First-principles data

At the GGA-PBEsol level, a (112)-oriented PbTe₂ surface (I4/mcm) shows a work function of 4.25 eV.
According to r²SCAN, ThSc2Mg (P4/mmm) has an elongation of the crystal's equilibrium form of 1, a flatness of the equilibrium crystal shape of 1.16, a percentage of total facet area from the dominant form in the equilibrium morphology of 42 %, a Wulff-averaged surface energy of 1.15 J/m^2, a formation energy ΔE_f for a 5 nm crystallite of 0.215 eV atom⁻¹ and a sphericity Ψ of the equilibrium particle shape of 0.94.
At the GGA-PBEsol level, an interstitial F atom (Fᵢ) in Zr₄MoC₅ (R3̄m) shows a net spin moment change of the simulation cell after inserting one fluorine atom of 0.00 Bohr magnetons.
According to r²SCAN, a (111̄)-oriented ordered CuGa₀.₅Al₀.₅O₂ surface (P2/m) has a valence band maximum below the vacuum level of 4.81 eV.